r²SCAN+rVV10 run on bare Al(110) following chlorine adsorption, 17.8 × 10¹⁴ cm⁻² Cl added, 0.90 nm² cell (remark: a rebuilt layer, which a real surface needn't reach) finished: Bader charge before modification (mean), lifted surface Al bonded to 4 added Cl = -0.07 e, mean q_Bader(Al) after modification, lifted surface Al bonded to 4 added Cl atoms = 2.47 e
r2SCAN meta-GGA run on Ga2O3 in the amorphous phase, O atom (bonded to 3 Ga; 2.21 Å from the defect) at an O vacancy (charge 0; the missing O was bonded to 3 Ga; nearest metals Ga at 1.4 Å, Ga at 1.5 Å, Ga at 2.3 Å, Ga at 3.2 Å and Ga at 3.6 Å) (remark: not checked against measurements; a learned potential made the glass; with the core hole its sign may differ) finished: initial-state chemical shift of the O 1s binding energy from its mean in the defect-free film = -0.24 eV, O 1s binding energy shift without final-state effects, relative to the same atom in the absence of the defect = 0.39 eV
r2SCAN meta-GGA run on reduced-density amorphous InGaZnO4 (ρ = 5.24 g cm⁻³), In atom (with a share of the trapped electrons; neighbours O at 2.04 and 2.19 Å; nearest metal In at 2.86 Å; 1.75 Å from the defect) at an O vacancy (charge 0; the missing O was bonded to 2 In and 2 Zn; nearest metals In at 1.8 Å, In at 2.2 Å, Zn at 2.5 Å and Zn at 2.6 Å) (remark: a learned potential made the glass) finished: increase in s-electron count within the atomic sphere relative to the same atom without the defect = 0.23
r²SCAN on HSE06 geometries run on diamond cubic elemental silicon, Cr(i) center, charge +1, spin 5/2, about Td symmetry, nucleus: Si with 4 Si at 2.35 to 2.42 Å and 1 Cr at 2.75 Å, 2.75 Å from the atom with the most spin, mean of 6 alike finished: Voronoi spin population of the atom = 0.061 electrons